rhombohedral Mg₂RhAl₃ in No. 166 by MVS => electronic DOS in a window of about ±0.2 eV centered on the Fermi energy 0.294 states/eV per atom
cubic ErZrCo₂ in No. 225, +1.5% biaxial strain in the (110) plane by r2SCAN => electronic DOS in a window of about ±0.2 eV centered on the Fermi energy 0.428 states/eV per atom, mean Fermi speed 5.230 10⁵ m/s, spin polarisation of the electronic states near the Fermi level 34.87 %, maximum local spin moment 2.682 μ_B
tetragonal Au₄CuIn₄ in No. 121 by r2SCAN (remark: doubtful: this method may have relaxed the cell to another structure than the given one) => electronic DOS in a window of about ±0.2 eV centered on the Fermi energy 0.305 states/eV per atom
monoclinic Pd₅Ag in No. 12, -2% biaxial strain in the (001) plane by LDA => electronic DOS in a window of about ±0.2 eV centered on the Fermi energy 1.583 states/eV per atom, E_strain 13.45 meV/atom, direction-averaged in-plane stress σ_ip (positive for tension) -7.899 GPa
orthorhombic TaNbFe in No. 69 by LDA => electronic DOS in a window of about ±0.2 eV centered on the Fermi energy 1.064 states/eV per atom
TiNb3CN3 in P3m1, +1.6% biaxial strain in the (0001) plane, other dimensions held by HSE06 => electronic DOS in a window of about ±0.2 eV centered on the Fermi energy 0.345 states/eV per atom
trigonal RePt₂SSe₅ in No. 156 by PBEsol => electronic DOS in a window of about ±0.2 eV centered on the Fermi energy 0.422 states/eV per atom, spin polarisation of the electronic states near the Fermi level 57.19 %, maximum local spin moment 1.081 μ_B
orthorhombic Al₄Co in No. 65 by PBEsol (remark: doubtful) => electronic DOS in a window of about ±0.2 eV centered on the Fermi energy 0.278 states/eV per atom
Sc4AgNi2Cd in R-3m, on the lattice of Sc4AgNi2Zn by HISS => electronic DOS in a window of about ±0.2 eV centered on the Fermi energy 0.485 states/eV per atom
tetragonal Sr₂RhCoSi₂ in No. 115 by HSE06 => electronic DOS in a window of about ±0.2 eV centered on the Fermi energy 0.357 states/eV per atom
monoclinic Sc₃Zr₂Co₂ in No. 12 by BEEF-vdW => electronic DOS in a window of about ±0.2 eV centered on the Fermi energy 1.103 states/eV per atom
Fe3Ni5 in P4/mmm by PBEsol => electronic DOS in a window of about ±0.2 eV centered on the Fermi energy 0.774 states/eV per atom, spin polarisation of the electronic states near the Fermi level -46.64 %, maximum local spin moment 2.554 μ_B, spin-orbit-induced magnetic anisotropy energy (positive for an easy axis) -0.012 meV/atom, K_MCA (> 0 for an easy axis) -0.183 MJ/m³, orbital magnetic moment of the most magnetic element 0.051 μ_B
rhombohedral Ga₂B₃NSb₄ in No. 160 by PBEsol => electronic DOS in a window of about ±0.2 eV centered on the Fermi energy 0.290 states/eV per atom
tetragonal FeCo₂Ir₂ZnGa₂ in No. 99 by HSE06 => electronic DOS in a window of about ±0.2 eV centered on the Fermi energy 0.298 states/eV per atom, spin polarisation of the electronic states near the Fermi level -33.98 %, maximum local spin moment 3.431 μ_B
monoclinic La₄Ru₄AlGa in No. 5, -1.2% biaxial strain in the (100) plane by HSE06 => electronic DOS in a window of about ±0.2 eV centered on the Fermi energy 0.333 states/eV per atom, E_strain 2.093 meV/atom, direction-averaged in-plane stress σ_ip (positive for tension) -1.159 GPa
monoclinic Zr₂TaC₂ in No. 15 by WC => electronic DOS in a window of about ±0.2 eV centered on the Fermi energy 0.402 states/eV per atom
rhombohedral Hf₂Si₃C₂Ge₃ in No. 160 by rev-vdW-DF2 => electronic DOS in a window of about ±0.2 eV centered on the Fermi energy 0.512 states/eV per atom
Cu3Au-type PdCu₃, -2% uniaxial strain along [001] by LDA (VWN) => electronic DOS in a window of about ±0.2 eV centered on the Fermi energy 0.386 states/eV per atom, mean Fermi speed 6.841 10⁵ m/s
tetragonal Ba₂MnSeO₆ in No. 123, on the lattice of Ba2MnTeO6 by r2SCAN => electronic DOS in a window of about ±0.2 eV centered on the Fermi energy 0.115 states/eV per atom, spin polarisation of the electronic states near the Fermi level 19.97 %, maximum local spin moment 3.519 μ_B
trigonal NbV₅ in No. 164, +2% uniaxial strain along [0001], other dimensions held by LDA+SOC => electronic DOS in a window of about ±0.2 eV centered on the Fermi energy 1.746 states/eV per atom
tetragonal Co₅AlCu in No. 107, -0.8% biaxial strain in the (001) plane by HSE06 (remark: doubtful: the run may have ended in a false, metastable or unconverged electronic or spin state) => electronic DOS in a window of about ±0.2 eV centered on the Fermi energy 0.269 states/eV per atom, spin polarisation of the electronic states near the Fermi level -19.73 %, maximum local spin moment 2.062 μ_B, E_strain 0.993 meV/atom, direction-averaged in-plane stress σ_ip (positive for tension) -1.542 GPa
rhombohedral Ta₂V₃Rh in No. 166 by BLYP => electronic DOS in a window of about ±0.2 eV centered on the Fermi energy 1.181 states/eV per atom
hexagonal NaNi₂Ga in No. 194 by PBEsol => electronic DOS in a window of about ±0.2 eV centered on the Fermi energy 0.603 states/eV per atom, isotropic shear modulus μ (Hill approximation) 25.83 GPa, modulus of elasticity (Hill average) 65.53 GPa, single-crystal elastic constant C11 183.1 GPa, single-crystal elastic constant C12 70.56 GPa, single-crystal elastic constant C13 -1.77 GPa
hexagonal Ag₆ZnGa in No. 187, at 6 GPa by PBEsol (remark: doubtful: the k-mesh, or the interpolation on it, may be too coarse) => electronic DOS in a window of about ±0.2 eV centered on the Fermi energy 0.269 states/eV per atom
Ru7Sn3 in C2/m by HSE06 => electronic DOS in a window of about ±0.2 eV centered on the Fermi energy 0.428 states/eV per atom
MoReGaC in P-3m1 by PBEsol => electronic DOS in a window of about ±0.2 eV centered on the Fermi energy 0.852 states/eV per atom
La3RhSe2 in I4/mmm by r²SCAN+SOC => electronic DOS in a window of about ±0.2 eV centered on the Fermi energy 0.720 states/eV per atom
BiFe2AlO6 in P4/mmm by optPBE-vdW => electronic DOS in a window of about ±0.2 eV centered on the Fermi energy 0.495 states/eV per atom, spin polarisation of the electronic states near the Fermi level -38.89 %, maximum local spin moment 2.508 μ_B
orthorhombic CuNi₂AuIn₂ in No. 65, +1.5% uniaxial strain along [001] by r2SCAN => electronic DOS in a window of about ±0.2 eV centered on the Fermi energy 0.580 states/eV per atom, E_strain 1.786 meV/atom, tension-positive uniaxial stress 2.386 GPa
tetragonal Au₂AlBO₄ in No. 82 by PBEsol => electronic DOS in a window of about ±0.2 eV centered on the Fermi energy 0.438 states/eV per atom
orthorhombic Pt₅Cu in No. 65 by rVV10 => electronic DOS in a window of about ±0.2 eV centered on the Fermi energy 1.014 states/eV per atom
orthorhombic LaZnGa in No. 74 by rev-vdW-DF2 => electronic DOS in a window of about ±0.2 eV centered on the Fermi energy 0.522 states/eV per atom